At the HSE06-D3(BJ)//r2SCAN+rVV10 level, the etch step (*O)SiF3 + H(g) → *O• + SiHF3(g) (H• breaking the last Si-O back bond, from the Si side; once the site has reacted with 1 HF) on α-quartz SiO2(0001) surface with 9.7 geminal OH groups per nm² (supercell cross-section 1.44 nm²) shows a theoretical Eg of the thin slab before reaction, surface states included of 7.45 eV, a vacuum-referenced highest occupied eigenvalue of the slab prior to the step of -9.12 eV, a lowest unoccupied level of the slab relative to the vacuum level before reaction of -1.66 eV, a theoretical thin-slab bandgap (transition state, surface states included) of 2.64 eV, a theoretical HOMO–LUMO gap of the thin slab after the step (including surface states, any gaseous product removed) of 3.16 eV and a position of the slab's highest occupied electronic level after the step and loss of any gaseous product (vacuum level set to zero) of -9.05 eV.
At the HSE06-D3(BJ)//r2SCAN+rVV10 level, the etch step (*Si)(*SiH)2SiI + I2(g) → (*Si)(*SiH)SiI2 + *SiHI (I2 breaking the Si-Si chain bond) on Si(110):H (1 H per top Si) (supercell cross-section 1.25 nm²) (remark: its k-points omit Γ, so the gap may be too wide) shows a theoretical Eg of the thin slab before reaction, surface states included of 2.50 eV, a vacuum-referenced highest occupied eigenvalue of the slab prior to the step of -5.71 eV, a lowest unoccupied level of the slab relative to the vacuum level before reaction of -3.20 eV and a theoretical electronic gap of the thin slab model with surface-bound products, counting surface states of 2.10 eV.